First-principles data

Q: What does r2SCAN+rVV10 give for the polar Pca2₁ phase of HfO₂ with 6.25 cat.% Gd and 6.25 cat.% Ta (cell and ions relaxed to zero stress, single Hf₂₈Gd₂Ta₂O₆₄ SQS cell)?
A: The cell volume normalized per cation site is 33.41 Å³ and the average polar distortion amplitude per anion, measured from the fluorite positions is 0.286 Å.

Q: What does r2SCAN+rVV10 give for Sc-substituted AlN in the layered hexagonal phase, kept flat, with Sc at 8.33% cation-site occupancy (epitaxially strained to the (0001) plane of the wurtzite phase at -2% biaxial strain, single Al₄₄Sc₄N₄₈ SQS)?
A: The cell volume normalized per cation site is 18.60 Å³, the c/a ratio is 1.471 and the mean in-plane stress (tensile positive) is -49.5 GPa.

Q: What does r2SCAN+rVV10 give for wurtzite-type AlN with lanthanum substituted on 8.33% of the cation sites ((0001) film, in-plane biaxial strain -1%, a single quasi-random Al₄₄La₄N₄₈ configuration, best (lowest) unconstrained path found for reversing P in 48 f.u.)?
A: The V‡ per cation site is 22.51 Å³, the axial ratio c/a at the transition state is 1.667 and the computed Eg (at the transition state) is 3.25 eV.

Task: estimate the r2SCAN+rVV10 result for Pca2_1 Hf₀.₅Zr₀.₅O₂:(Al,Si) with 12.5% Al and 6.25% Si on the cation sublattice and 3.12% charge-compensating V_O on the O sublattice (cell and ions relaxed to zero stress, single Hf₁₃Zr₁₃Al₄Si₂O₆₂ SQS cell) (remark: the polar phase is strongly distorted).
Answer: cell volume normalized per cation site 32.63 Å³ and average polar distortion amplitude per anion, measured from the fluorite positions 0.162 Å